Computed values

## WC(101̄0)/CdTe(100) interface
r2SCAN+rVV10 results
remark: this method failed a lab check: work of separation
work of separation W_sep: 1.35 J/m2

## Al(111) on WSi2(001) (molybdenum disilicide structure)
r2SCAN+rVV10 results
work of separation W_sep: 2.49 J/m2
interfacial work of adhesion (bounded above by 2γ of the metal): 2.06 J/m2
Young–Dupré contact angle: 0 degrees
interfacial distance: 2.12 Å

## CuAu(101)/TaC(001) (rock salt structure)
r2SCAN+rVV10 results
work of separation W_sep: 2.16 J/m2
interfacial work of adhesion (bounded above by 2γ of the metal): 2.16 J/m2
Young–Dupré contact angle: 57 degrees
interfacial distance: 2.38 Å

## TaSi₂(101̄0)/Ir₂Si(001) interface
r2SCAN+rVV10 results
work of separation W_sep: 4.42 J/m2
smallest cross-interface atomic separation: 2.35 Å
contact potential difference Φ(TaSi₂) − Φ(Ir₂Si): -1.18 eV

## P42/mnm TaO2(100) on R-3m Bi2Te3(0001)
r2SCAN+rVV10 results
remark: this method failed a lab check: work of separation
work of separation W_sep: 0.22 J/m2

## MgGeAs₂(110)/AgInS₂(110) interface
r2SCAN+rVV10 results
ideal work of separation: 1.40 J/m2
min. cross-interface atomic distance: 2.31 Å
interface dipole Δ: -0.35 eV

## hexagonal MoS₂(0001)/AgAlS₂(101) interface
r2SCAN+rVV10 results
work of separation W_sep: 0.31 J/m2
smallest cross-interface atomic separation: 2.72 Å
interface dipole Δ: -0.32 eV

## P21/m Nb2Se3(10-1) on Pm-3m AuZn(100)
r2SCAN+rVV10 results
work of separation W_sep: 1.01 J/m2
smallest cross-interface atomic separation: 2.43 Å
contact potential difference Φ(Nb₂Se₃) − Φ(AuZn): 0.39 eV